DFT results

bixbyite In<sub>2</sub>O<sub>3</sub> [Ia-3], N dopant on an O site complexed with a N dopant on an O site, charge +2, spin 1, about C2 symmetry, nucleus: In with 5 O at 2.11 to 2.20 Å and 1 N at 2.47 Å, 2.47 Å from the atom with the most spin, mean of 2 alike | PBEsol on HSE06 geometries (remark: the isotropic part lacks core polarization) | isotropic hyperfine coupling constant a<sub>iso</sub> for ¹¹⁵In 104 MHz | anisotropic ¹¹⁵In hyperfine interaction constant b (A∥ = a + 2b) 9.98 MHz